DFT results

Ba2La4S5O3 (space group Cm) was studied in MACE-MPA-0+D3(BJ) (machine-learned potential) (remark: doubtful: the cell and its end members may not have kept one structure), where its mixing enthalpy with respect to Fd$\bar{3}$m BaLa$_2$O$_4$ and Fd$\bar{3}$m BaLa$_2$S$_4$ equals 18.15 meV per atom.